Computed values

Q: What does HSE06 give for Sc2In2C in R-3m (remark: doubtful: the k-mesh, or the interpolation on it, may be too coarse)?
A: The electronic DOS in a window of about ±0.2 eV centered on the Fermi energy is 0.317 states/eV per atom.